Calculated properties

TASK run on near-interfacial V_O defect with one N atom added, a-Al2O3 on a-In3GaZn2O8, d_int = 6.7 Å (in a-In3GaZn2O8, from interface #2) (remark: one site in one model; the glass itself may hold the carrier; includes a wider rearrangement of the stack; an unsure charge correction; the same calculation in HSE06 missed its lab check) finished: transition level above valence band of amorphous In3GaZn2O8 (+4/+2) = 0.67 eV, transition level above valence band of amorphous In3GaZn2O8 (+4/+1) = 0.68 eV
HSE06 run on interstitial O near the a-HfO2/a-In3GaZn2O8 interface, 1.0 Å into the amorphous HfO2 from interface 1, bonded to 1 In + 2 O at charge +2, bonded to 1 Hf + 1 In + 1 Zn at charge -2 (remark: one site in one model; a metastable level; the glass itself may hold the carrier; this method missed its lab check) finished: transition level above valence band of amorphous In3GaZn2O8 (0/-1) = 1.98 eV, transition level below conduction band of amorphous In3GaZn2O8 (0/-1) = 0.28 eV, transition level above valence band of amorphous HfO2 (0/-1) = 2.41 eV, transition level below conduction band of amorphous HfO2 (0/-1) = 3.15 eV